{"compound": "monoclinic MgHgS2(010) surface", "space_group": "Cm", "system": "8.2 Å slab", "method": "hybrid DFT (HSE06)", "ionization energy [eV]": 6.7}
{"compound": "CdInPSe", "system": "(11-20)-oriented slab, thickness t ≈ 8 Å (ordered-cell indices)", "method": "TASK", "ionization energy [eV]": 5.8}
{"compound": "monoclinic CuAlTe2", "space_group": "Pm", "system": "two-dimensional crystal, number of layers: 1", "method": "r2SCAN+D3(BJ)", "ionization energy [eV]": 4.7}
{"compound": "AgS2", "space_group": "Fmmm", "system": "sheet, 1 layer", "method": "HSE06+D3(BJ)", "ionization energy [eV]": 6.0}
{"compound": "14H polytype of PbI2", "system": "two-dimensional crystal, 2L", "method": "r2SCAN+rVV10+SOC", "ionization energy [eV]": 6.3}
{"compound": "Bi2Sb2STe5", "space_group": "P2/m", "system": "sheet, 1 layer", "method": "TASK", "ionization energy [eV]": 5.2}
{"compound": "CaCO3-IIIb(010) surface", "system": "12.1 Å slab", "method": "DFT (PBEsol)", "ionization energy [eV]": 6.3}
{"compound": "orthorhombic Al2AsSb(010) surface", "space_group": "Pmc21", "system": "7.2 Å slab", "method": "DFT-LDA", "ionization energy [eV]": 5.0}
{"compound": "CoTeBr", "space_group": "C2/m", "system": "sheet, 3 layers", "method": "optPBE-vdW", "ionization energy [eV]": 5.2}
{"compound": "UCrO4", "space_group": "P21/c", "system": "(001) surface, 10.7 Å film", "method": "DFT (PBEsol)", "ionization energy [eV]": 3.4}
{"compound": "rhombohedral InNbO3", "space_group": "R-3", "system": "two-dimensional crystal, 2L", "method": "DFT-LDA", "ionization energy [eV]": 4.3}
{"compound": "Rb4SeTe", "space_group": "R-3m", "system": "(11-20) surface, 8.7 Å film", "method": "hybrid DFT (HSE06)", "ionization energy [eV]": 3.9}